Simulation summary

gas-phase reaction BCl3 + HBr → BBrCl2 + HCl / transition-state theory with Eckart tunneling on PW6B95-D3(BJ)//ωB97X-D3(BJ) (remark: the same calculation in ωB97M-V missed its lab check on rates) / log10 of the rate constant in cm³ molecule⁻¹ s⁻¹ (100 °C, high-pressure limit) -26.0 / log10 of the rate constant in cm³ molecule⁻¹ s⁻¹ (200 °C, high-pressure limit) -23.2 / log10 of the rate constant in cm³ molecule⁻¹ s⁻¹ (300 °C, high-pressure limit) -21.3 / log10 of the rate constant in cm³ molecule⁻¹ s⁻¹ (400 °C, high-pressure limit) -19.9
isolated Co adatom on 2 ML of pseudomorphic Pt on Ru(0001) / PBEsol (remark: the same calculation in r2SCAN+rVV10 missed its lab check on metal adatoms; the adatom is metastable, as it's lower once it enters or rearranges the surface; the added element's arrangement is assumed) / adsorption energy from the free atom (negative if bound) -4.365 eV
rutile germania (space group P42/mnm, tetragonal), complex formed by the Ge vacancy and a Si substitutional on Ge, charge -2, spin 1, about C1 symmetry, nucleus: O with 2 Ge at 1.77 to 1.78 Å, 2.91 Å from the atom with the most spin / PBEsol on HSE06 geometries (remark: the sign means little, as η is near 1) / quadrupole coupling eQVzz/h of ¹⁷O -5.96 MHz
TiSi2 (space group Cmcm), N trapped at a vacancy of Ti / RPBE on rescaled r2SCAN geometries (remark: not checked against measurements) / log10 of the vacancies per host atom needed to trap half of the N (100 °C) -13.7 / log10 of the vacancies per host atom needed to trap half of the N (400 °C) -7.9 / log10 of the vacancies per host atom needed to trap half of the N (800 °C) -5.3
gaseous Ti(NH2)2Cl2 / ωB97X-D3(BJ) / dipole moment 3.65 D
the reaction N2H4* → NH2NH* + H* on Ir(111) precovered with 1.9 hfac per nm², 1.61 nm² cell, hfac: hexafluoroacetylacetonate / optB88-vdW//rev-vdW-DF2 (remark: the same calculation in rev-vdW-DF2 missed its lab check on clean surfaces' barriers; the barrier may be too high, as the path starts above the reactants' lowest state; any barrier to entering the layer is left out) / energy of the transition state relative to the gas-phase reactant -1.15 eV
splitting of surface-bound HI into hydrogen and iodine adatoms on the (110) face of molybdenum already carrying 12.5 CO per square nanometer, cell cross-section 1.12 nm^2 / r2SCAN+rVV10//rev-vdW-DF2 (remark: the same calculation in rev-vdW-DF2 missed its lab check on clean surfaces' barriers; the saddle is mainly another motion than the bond's breaking) / activation barrier from the adsorbed reactant 0.38 eV / reverse activation barrier from the separately adsorbed products 2.35 eV / energy of the transition state relative to the gas-phase reactant 0.23 eV
theta-aluminum oxide, complex formed by a Mg substitutional on Al and a Ga substitutional on Al, charge +1, spin 1, on the Al site with 4 O at a mean 1.77 Å and the Al site with 6 O at a mean 1.93 Å, about C1 symmetry, nucleus: Ga with 4 O at 1.81 to 1.85 Å, part of the defect, 4.24 Å from the atom with the most spin / r2SCAN on HSE06 geometries (remark: the isotropic part lacks core polarization; in a test radical the isotropic part was over 25% off the all-electron value) / isotropic ⁶⁹Ga hyperfine coupling a -3.97 MHz / axial ⁶⁹Ga hyperfine coupling b (A∥ = a + 2b) 0.14 MHz
β-Ga2O3 (space group C2/m), Be on Ga's site, on the Ga site with 4 O neighbours at a mean 1.84 Å, net spin 2 μB at charge +1 and 1 μB at charge 0 / DD-r2SCAN (remark: the same atoms are lower as another defect; the carrier changes its orbital on the way; the host also self-traps holes; from an extrapolated curve; such barriers missed their lab check, and real ones can be far lower) / classical capture barrier from the configuration-coordinate curves (hole capture at charge 0) 0.00 eV
a-Ga-Zn-O (cation ratio Ga:Zn = 5:1), O atom (bonded to 2 Ga and 1 Zn; 3.07 Å from the defect) at an O vacancy (charge 0; the missing O was bonded to 2 Ga and 1 Zn; nearest metals Ga at 1.6 Å, Ga at 1.7 Å, Zn at 2.6 Å, Ga at 3.0 Å and Ga at 3.3 Å) / LAK on r2SCAN geometries (remark: such values missed their lab check; a learned potential made the glass) / quadrupole coupling C_Q of ¹⁷O 5.94 MHz
F/NH-terminated β-Si3N4(0001) (6.0 F/nm², 6.0 NH/nm²), ligand transfer F* + GeCl4 → Cl* + GeFCl3, which hands Cl to a top Si atom (originally bonded to 3 N and 1 F), 1.50 nm^2 surface supercell / transition-state theory on ωB97M-V//r2SCAN+rVV10 (remark: r2SCAN+rVV10 missed its lab check on barriers) / log10 of the rate of crossing the barrier in s⁻¹ (from the gas at 1 Torr, per free site, 150 °C) -25.2 / log10 of the rate of crossing the barrier in s⁻¹ (from the gas at 1 Torr, per free site, 250 °C) -20.2 / log10 of the rate of crossing the barrier in s⁻¹ (from the gas at 1 Torr, per free site, 350 °C) -16.8 / log10 of the rate constant of crossing the barrier in s⁻¹ (from the adsorbed state, 150 °C) -18.7 / log10 of the rate constant of crossing the barrier in s⁻¹ (from the adsorbed state, 250 °C) -12.8 / log10 of the rate constant of crossing the barrier in s⁻¹ (from the adsorbed state, 350 °C) -8.9
wurtzite aluminum nitride, complex formed by a Zn substitutional on Al and a Hf substitutional on Al, charge +1, spin 1/2, about Cs symmetry, nucleus: N with 3 Al at 1.85 to 1.88 Å and 1 Zn at 1.96 Å, 3.31 Å from the atom with the most spin, mean of 2 alike / HSE06 / principal ¹⁴N hyperfine value (smallest in size) -0.72 MHz / principal ¹⁴N hyperfine value (middle in size) -0.78 MHz / principal ¹⁴N hyperfine value (largest in size) 8.63 MHz / core-polarization part of the isotropic ¹⁴N hyperfine coupling -3.02 MHz
4H-SiC(0001) fully terminated by H on the top-layer Si atoms, one per atom, reaction Si-H* + WF6 → Si-WF5* + HF (ligand exchange on a hydrogen-ended surface), slab area 0.98 nm² per cell / HSE06-D3(BJ)//r2SCAN+rVV10 (remark: not checked against measurements; a lower path may exist; on the hexagonally stacked one of this polytype's two terraces) / activation barrier (from the adsorbed state) 2.97 eV / transition-state energy (relative to the separated reactants) 2.65 eV / reverse barrier (from the adsorbed products) 0.51 eV / overall barrier (largest rise from any state to a later one, desorption included) 2.97 eV
SiMe3Cl adsorbed on Ge(100)-(2×1), with one SH and one H on each dimer, and every SH on the same side of the row, adsorbed as the whole molecule, 0.78 per square nanometre / r2SCAN+rVV10 / deformation energy of the surface 0.01 eV / deformation energy of the adsorbate 0.01 eV / interaction energy of the deformed adsorbate and surface -0.40 eV / nonlocal dispersion term of the adsorption energy -0.25 eV
clean (111) surface of aluminum, surface Al atom (bonded to H and 6 Al; 0.3 Å above the adsorbate-free surface's top heavy atom) beside the adsorbed product of the step SiH3* → SiH2* + H* (earlier: SiH4 dissociates at its bond to H), coverage = 0.91/nm2 / RPBE ΔSCF on r2SCAN+rVV10 geometries (remark: its lab check passed, but had no case like this; the product may have lower forms) / core-level Al 2p3/2 binding energy (from the Fermi level, calibrated to one measured line) 72.51 eV / core-level Al 2p3/2 binding-energy shift (relative to the substrate's own line) -0.13 eV
zinc-blende boron phosphide, Pd interstitial / DD-RSH-CAM (remark: a lower state may be missing; less sure for a partly filled d or f shell; this method missed its lab check) / transition level above valence band (+1/0) 0.20 eV / transition level below conduction band (+1/0) 1.75 eV